Q: What does LAK on r2SCAN geometries give for a Zn atom (bonded to 4 O; 3.30 Å from the defect) at an O vacancy (charge +2; the missing O was bonded to 2 Ga and 1 Zn; nearest metals Zn at 2.2 Å, Ga at 2.4 Å, Ga at 2.9 Å, Zn at 3.3 Å and Ga at 3.3 Å) in a-GaZnO (Ga:Zn = 5:1) (remark: such values missed their lab check; a learned potential made the glass; includes a lasting rearrangement of the glass)?
A: The ⁶⁷Zn NQCC (C_Q) is 34.5 MHz.

Task: estimate the HSE06 on r2SCAN geometries result for a Zn atom (neighbours O at 1.90, 1.92 and 2.00 Å; H at 1.69 Å; nearest metal Zn at 2.77 Å; 1.69 Å from the defect) at interstitial H (charge -1; as H on metal; nearest metals Zn at 1.7 Å, Ga at 1.8 Å, Zn at 2.2 Å, Zn at 3.0 Å and Zn at 3.1 Å) in a-GaZnO (Ga:Zn = 1:5) (remark: such values missed their lab check; a learned potential made the glass; usually not the lowest form at this charge).
Answer: ⁶⁷Zn NQCC (C_Q) 18.3 MHz and asymmetry parameter of the nuclear quadrupole interaction 0.63

Task: estimate the HSE06 on r2SCAN geometries result for a Zn atom (bonded to 4 O; 3.07 Å from the defect) at interstitial H (charge +1; as a hydroxyl; nearest metals Zn at 2.3 Å, Zn at 2.4 Å, Zn at 2.5 Å, Zn at 2.6 Å and Zn at 3.1 Å) in amorphous In-Zn oxide (In:Zn = 1:5) (remark: such values missed their lab check; a learned potential made the glass).
Answer: ⁶⁷Zn NQCC (C_Q) 10.1 MHz

Q: What does HSE06 on r2SCAN geometries give for a Zn atom (bonded to 4 O at 1.94 to 2.11 Å) in a-GaZnO (Ga:Zn = 1:1) (defect-free, melt-quenched sample 3) (remark: such values missed their lab check; a learned potential made the glass; the sign means little, as η is near 1)?
A: The ⁶⁷Zn NQCC (C_Q) is -29.1 MHz.